DFT results

trigonal K1 Sc1 Se2 in P-3m1, (11-20) face, slab thickness = 13.7 Å | DFT-HSE06 | mean distance to the nearest neighbour: 2.785 Å | distance between the film's outermost nuclei: 12.76 Å | shortest distance between two atoms: 2.550 Å
In1 Sc2 Zr1, thin film exposing the (100) face, approximately 13 Å in thickness, {110}-oriented in the parent tetragonal frame, titanium in place of the outermost scandium | DFT-PBEsol | density of states within about 0.2 eV of the Fermi level: 1.397 states/eV per atom
cubic In1 Li1 O8 Rh4 in F-43m, neutral oxygen-site vacancy (next to 1 In and 3 Rh), 28-atom cell, μi = μi(pure element) | DFT-PBEsol | formation energy: 2.31 eV
rhombohedral Al1 C1 O1 Y1 in R-3m, substitutional arsenic on the carbon site, site fraction 1/8 | MS0 (remark: doubtful: it includes the strain energy of another functional's geometry) | substitution energy: -0.50 eV
monoclinic Al1 Co1 Cu1 in P2_1/m, neutral copper-on-cobalt antisite defect, 24-atom cell, μi = μi(pure element) | DFT-PBEsol | formation energy: -0.07 eV
rhombohedral Co3 Fe2 Ni2 in R3m, (11-20) face, slab thickness = 3.7 Å | EAM (force field) | surface energy: 2.09 J/m2
Y3Cu2Zn4, (001) film, about 8 Å thick (on the ordered crystal's own axes), with Lu for the outermost Y | vdW-DF-cx | work function: 3.05 eV
rhombohedral O3 Pt1 Sr1 in R-3, (10-11) face, slab thickness = 9.2 Å | DFT-HSE06 | computed smallest direct gap: 1.375 eV
tetragonal Fe4 Mo1 V5 in P4/mmm | DFT-PBEsol | bulk modulus: 234 GPa
tetragonal Bi1 Y1 Zr1 in I4/mmm | DFT-PBEsol | computed band gap: 0.00 eV
orthorhombic Pb6 S2 Se1 Te3 in Pmmm | r2SCAN+rVV10 (remark: doubtful) | hole mass (harmonic mean over directions): 0.109 m_e
ζ-V4C3, (11-20) face, slab thickness = 5.8 Å | DFT-PBEsol | density of states within about 0.2 eV of the Fermi level: 0.750 states/eV per atom
orthorhombic Al2 B2 Co1 Mn2 in Cmmm, (1 0 0) face, slab thickness = 5.7 Å | DFT-r2SCAN (remark: doubtful: the cells may differ in a second way, such as a distortion that only some of them made, so their differences needn't come from the stated change) | distance between the film's outermost nuclei: 4.814 Å
tetragonal Mo1 O8 Sr2 W1 in I-4m2 | DFT-r2SCAN | formation energy: -2.81 eV/atom
tetragonal Ir4 Pt1 V5 in P4/mmm, (1 0 1) face, slab thickness = 10.7 Å | optB88-vdW | density of states within about 0.2 eV of the Fermi level: 0.981 states/eV per atom
chalcopyrite MgSiP2, substitutional beryllium on the magnesium site, site fraction 1/10 | r2SCAN+D3(BJ)-ATM | computed widest gap near the Fermi level: 1.612 eV | computed gap between filled and empty levels: 1.612 eV [measured: undoped MgSiP2 (chalcopyrite, I-42d): band gap 2.03 eV (298 K, pseudodirect, E perpendicular to c, photoconductivity)]